DFT results

With TPSS, we obtain for neutral Li on the Ag site in Li₂AuAgCd₄ in R3m, no. 160 (32-atom simulation cell, with respect to the elemental phases) (remark: doubtful: it includes the strain energy of another functional's geometry) an E_form of -0.51 eV.
With CHGNet 0.3.0 (machine-learned potential), we obtain for the (10-10) surface of wurtzite InN in P63mc (15.3 Å film) a specific surface energy of 0.65 J/m².